Q: What does r²SCAN give for Sr2Mn2OSe2F2 (space group I4/mmm) (remark: doubtful)?
A: The hole mass (harmonic mean over directions) is 1.677 m_e.

Q: What does r²SCAN give for SrZnNBr (space group R3̄m) (remark: doubtful)?
A: The hole mass (harmonic mean over directions) is 4.460 m_e.

Q: What does HLE16 give for In₂H₂O₂SeS (space group Pm) (remark: doubtful)?
A: The hole mass (harmonic mean over directions) is 0.778 m_e.

Task: estimate the MS1 result for BaVAsO6 (space group P312).
Answer: hole mass (harmonic mean over directions) 2.570 m_e

Task: estimate the MVS result for CdGaSbSe (space group R3m).
Answer: hole mass (harmonic mean over directions) 0.202 m_e

Task: estimate the r²SCAN result for Li₃WO₃F₃ (space group R3).
Answer: hole mass (harmonic mean over directions) 3.519 m_e and highest zone-centre vibration of the computed cell 949.0 cm⁻¹

Task: estimate the r²SCAN result for Al₄NP₃ (space group Cm).
Answer: hole mass (harmonic mean over directions) 0.388 m_e and highest zone-centre vibration of the computed cell 637.9 cm⁻¹

Q: What does r²SCAN give for barium strontium calcium sulfide (BaSrCa₂S₈) (space group P2)?
A: The hole mass (harmonic mean over directions) is 0.679 m_e, the highest zone-centre vibration of the computed cell is 467.7 cm⁻¹ and the energy of mixing from SrCaS4 and BaCaS4 in the P2/c structure is 3.910 meV/atom.

Q: What does PBEsol give for Ag₃SF (space group R3)?
A: The hole mass (harmonic mean over directions) is 0.857 m_e, the shear modulus (Hill average) is 13.45 GPa, the Young's modulus (Hill average) is 37.46 GPa, the elastic constant C11 is 82.69 GPa and the elastic constant C12 is 54.23 GPa.

Task: estimate the TM result for GaAsSSe₃ (space group P1) (remark: doubtful).
Answer: hole mass (harmonic mean over directions) 0.444 m_e

Q: What does r²SCAN give for magnesium cadmium zinc sulfide (Mg₂CdZn₂S₅) (space group I4̄m2)?
A: The hole mass (harmonic mean over directions) is 0.590 m_e.

Task: estimate the r2SCAN+rVV10 result for AuAs₃O₈ (space group C2/m) (remark: doubtful).
Answer: hole mass (harmonic mean over directions) 3.467 m_e

Q: What does r2SCAN+D3(BJ) give for rubidium potassium mercury telluride (RbKHgTe) (space group F4̄3m)?
A: The hole mass (harmonic mean over directions) is 0.617 m_e.

Task: estimate the vdW-DF2 result for Zr2Co2BiSb (space group P-4m2) (1 + 1 superlattice).
Answer: hole mass (harmonic mean over directions) 1.395 m_e, shear modulus (Hill average) 54.97 GPa, Young's modulus (Hill average) 140.2 GPa, Poisson's ratio (Hill average) 0.275, longitudinal speed of sound in a polycrystal 4.617 km/s and transverse speed of sound in a polycrystal 2.573 km/s

Task: estimate the PBEsol result for Al₅P₃As₂ (space group C2).
Answer: hole mass (harmonic mean over directions) 0.304 m_e, shear modulus (Hill average) 43.17 GPa, Young's modulus (Hill average) 109.9 GPa, Poisson's ratio (Hill average) 0.273 and Vickers hardness (empirical estimate) 6.518 GPa

Q: What does PBEsol give for magnesium cadmium mercury selenide (Mg₃Cd₂HgSe₆) (space group P3m1)?
A: The hole mass (harmonic mean over directions) is 0.251 m_e, the shear modulus (Hill average) is 14.38 GPa, the Young's modulus (Hill average) is 39.33 GPa, the elastic constant C11 is 70.58 GPa and the elastic constant C12 is 42.89 GPa.